{"formula": "InGaZnO₄ with an amorphous structure", "case": "Ga atom (bonded to 4 O; 3.94 Å from the defect) at interstitial H (charge +1; as a hydroxyl; nearest metals Zn at 2.4 Å, In at 2.7 Å, In at 2.9 Å, Zn at 2.9 Å and In at 2.9 Å)", "xc": "LAK on r2SCAN geometries", "remark": "such values missed their lab check; a learned potential made the glass; includes a lasting rearrangement of the glass", "⁷¹Ga C_Q [MHz]": 11.7}